First-principles data

r²SCAN molecular dynamics predicts that one impact of a neutral 25 eV Kr atom on Br-terminated Si(100)-(2×1) (one Br per dimer atom) (along the normal, straight-in line passing 0.93 Å from Br (z = +2.1 Å) and 0.70 Å from Si (z = 0), z from the top, slab at 0 K, depth convention positive below the host's highest atom) (remark: one trajectory, not a mean) has a projectile kinetic energy at 1.3 fs of 25.02 eV, a projectile kinetic energy at 9.8 fs of 24.98 eV, a projectile kinetic energy at 18.4 fs of 24.42 eV, a projectile kinetic energy at 27.3 fs of 20.92 eV, a projectile kinetic energy at 37.7 fs of 10.42 eV and a projectile kinetic energy at 53.6 fs of 7.13 eV.